LDA run on LiNbTe2 (space group P63/mmc) finished: minimum optical phonon frequency ω_min at the Γ point (imaginary modes negative) = 36.84 1/cm
HSE06 run on BeMg3Te4 (space group Cm), -0.5% [010] uniaxial strain finished: calculated lowest direct band-gap energy E_dir = 3.101 eV
LDA run on Sc4HfRu (space group P4/mmm) finished: mean density of states in a window of roughly ±0.2 eV centred on E_F = 1.073 states/eV per atom
HSE06 run on ZrRu2In (space group Fm-3m) finished: calculated electronic band gap = 0.00 eV
PBEsol run on Zr2GaBi3 (space group P-4m2) finished: c33 = 165.0 GPa, c44 = 53.70 GPa, Poisson's ratio (Hill) = 0.231, isotropic aggregate V_P = 3.988 km s⁻¹, transverse acoustic velocity v_T in polycrystalline form = 2.360 km s⁻¹, Debye temperature from elastic constants = 270.8 K
PBEsol run on AgInGa4Te4Se4 (space group P-42m) finished: B_0 = 35 GPa
r²SCAN+SOC run on SrLa2SnO6 (space group R-3), -1.5% [11-20] uniaxial strain finished: E_strain = 1.623 meV per atom, uniaxial normal stress (compression negative) = -2.186 GPa
PBEsol run on Lu4O4H3F (space group Pm) finished: harmonic average of the effective mass of holes over crystal directions = 0.813 m_e, Hill-averaged shear modulus G_H = 62.16 GPa, E_VRH = 161.3 GPa, Γ-point frequency of the computational cell's topmost phonon branch = 1111 1/cm, mixing enthalpy with respect to R-3m LuOH and R-3m LuOF = 8.992 meV per atom, Poisson's ratio (Hill) = 0.298
PBEsol run on BaPt2Ni (space group R-3m) finished: calculated electronic band gap = 0.00 eV
LDA run on Ca2HgF6 (space group Immm), +2.4% equibiaxial strain in (001), other strain components zero finished: E_strain = 10.77 meV per atom, avg. in-plane stress (+ = tension) = 5.227 GPa
SG4 run on ordered Al0.5Ga0.5Se (space group Cm) finished: harmonic average of the effective mass of holes over crystal directions = 0.756 m_e
HSE06+D3(BJ) run on ordered In0.25Al0.75Te (space group P6_3mc) finished: CBM effective mass = 0.33 m_e
LDA run on LaLuTa2O8 (space group C2) finished: calculated electronic band gap = 3.96 eV
r²SCAN+SOC run on rhombohedral Sb, (10-10) plane strained biaxially by +3% finished: calculated electronic band gap = 0.00 eV; vs experiment: unstrained Sb (amorphous): band gap = 0.1 eV
optB88-vdW run on Ba3AsBr3 (space group Pm-3m), constrained to the Sr3AsBr3 lattice finished: calculated lowest direct band-gap energy E_dir = 0.547 eV
LDA run on AuCu (space group P-6m2) finished: mean density of states in a window of roughly ±0.2 eV centred on E_F = 0.293 states/eV per atom, ⟨v_F⟩ = 11.27 10⁵ m/s
DD-RSH-CAM run on NaHgSbS4 (space group I-4), constrained to the NaHgPS4 lattice finished: calculated electronic band gap = 3.35 eV
r²SCAN+D3(BJ)-ATM run on Sc2AgP2O (space group C2/m) finished: cell volume per atom = 16.1 Å³/atom
r²SCAN+rVV10 run on Sr2MnZnO2S2 (space group Cm) finished: max. atomic spin moment m_s = 3.903 μB
PBEsol run on BeZnGe2N4 (space group I-4) finished: ΔE_f = -0.49 eV/atom
WC run on Mn (space group R-3m), at 15 GPa finished: calculated electronic band gap = 0.00 eV; vs experiment: Mn (phase not stated) at ambient pressure: band gap = 0 eV (a metal, no gap)
PBEsol run on L11 PdAg (space group R-3m) finished: cell volume per atom = 15.5 Å³/atom
MS0 run on MgZn3STe3 (space group Pmm2) finished: CBM effective mass = 0.15 m_e
r²SCAN+D3(BJ)-ATM run on Cs3CuF6 (space group P-1), at 2 GPa finished: cell volume per atom = 19.3 Å³/atom